Q: What does DFT-PBEsol give for K2La2SiC3O12 [Pm, monoclinic]?
A: The mean separation ⟨d⟩ between carbon and its 3 closest neighbors is 1.296 angstrom and the mean separation ⟨d⟩ between silicon and its 3 closest neighbors is 1.571 angstrom.